## CdZnO2 [Pna21], (110) surface, ending in CdO over CdO, from the bulk band edges
HSE results
CBM depth below vacuum: 4.7 eV

## BaCuSF [P4/nmm]
r²SCAN results
ΔEf: -2.3 eV atom⁻¹

## monoclinic VMg2N3 [C2/c, monoclinic], (110)-oriented surface, outermost layer Mg, subsurface N and Mg
r²SCAN results
surface energy γ: 1.6 J/m²

## trigonal AlSiSe3 [P-31m, trigonal], N at the Se position, at the defect's most favorable μ limit
r²SCAN+rVV10 with HSE06 band edges results
energy of formation for net charge +1 with the electron chemical potential at the VBM: 2.52 eV
energy of formation for net charge 0 with the electron chemical potential at the VBM: 3.08 eV
energy of formation for net charge -1 with the electron chemical potential at the VBM: 3.87 eV